DFT results

KYMo₃O₈ (No. 166)
functional: r2SCAN+rVV10
bulk modulus B_0: 120 GPa

ScVWO₇ (No. 12)
functional: r2SCAN+rVV10
formation enthalpy: -2.8 eV/atom

quartz-type germania
functional: DD-RSH-CAM with spin-orbit coupling
calculated E_gap: 7.9 eV
expt.: band gap 6.6 eV (hexagonal, quartz type)

CaMn3Tc4O12 (Im-3)
functional: r2SCAN+U
net magnetization μ₀M with unconstrained spin directions: 0.54 T